First-principles data

formula & space group & case & method & remark & equilibrium activation energy Q for diffusion via Ni vacancies in the Ni-rich limit, measured from its lowest-energy site [eV] & Q (V_Ni mechanism, equilibrium, Si-rich, from the most stable site) [eV] \\
\hline
trinickel silicide & Pm$\bar{3}$m & Sn impurity, chemical-potential range limited by precipitation of the pure elements or by vacancies forming spontaneously, without other compounds as competing phases & r2SCAN & this method missed its lab check; this route is in doubt & 4.40 & 1.71 \\